Computed values

Measurements on unstrained TiO2 (anatase, I41/amd) find an electron mass of 1 m_e (approximate). According to GLLB-SC, baddeleyite-type TiO2 [P21/c] (+1.6% biaxial strain in the (001) plane) (remark: doubtful) has a me* of 2.27 m0.

According to PBEsol, AlSc₂YN₄ [P2/m] (uniaxially strained by -3% along [010]) has a distance from Sc to its farthest first-shell neighbor of 2.305 Å and a strain averaged over the two transverse directions of 0.773 %.

As measured, ZrC (fcc metal sublattice, Fm-3m) has a formation enthalpy of -197 kJ/mol (298 K). At the PBE level, zirconium carbide (ZrC) [P6₃mc] (input structure: variant 1 in space group P63mc) (remark: doubtful: it includes the strain energy of another functional's geometry) shows a formation enthalpy of -0.39 eV atom⁻¹.

At the LDA level, Sn₂Cu₃Ag₃ [Pmm2] (shear strain of +2.25% between the [010] and [100] directions) shows a density of states within about 0.2 eV of the Fermi energy of 0.282 states/eV per atom.

According to PBE, Ba2TaTiO6 [Fm-3m] has a density of states within about 0.2 eV of the Fermi energy of 0.223 states/eV per atom.

At the PBEsol level, Al₆CuPt₂NiCo₂ [Pmm2] (uniaxially strained by +2.4% along [001]) shows an atomic volume of 12.8 Å³/atom.

According to Stillinger-Weber (force field), ZnHgCdS₃ [P3m1] has a lowest optical phonon frequency at Γ (imaginary shown as negative) of 62.79 cm-1.

At the vdW-DF-cx level, gallium nitride (GaN) (uniaxially strained by +1.5% along [112̄0]) shows a ΔE vs. the undeformed cell of 2.164 meV/atom and a uniaxial stress σ (positive in tension) of 3.801 GPa.